Within GGA-PBEsol, Ni substituting for Co (site 3 of 3) in Fe2Co3Pd (P3m1) (8.33% Ni) is found to have a lattice constant a of 2.541 Å, a lattice constant c of 12.33 Å, a mean distance from the doped site to its 12 nearest neighbours of 2.543 Å and a change in volume per atom of -0.173 %.
A neutral Ta-site vacancy (next to 3 Al, 12 Cr and 1 Ta) in trigonal HfTa<sub>2</sub>Cr<sub>8</sub>Al (P3m1, No. 156) (vs. pure elements, 36 atoms/cell) was studied in r2SCAN meta-GGA, where its formation energy equals 5.51 eV.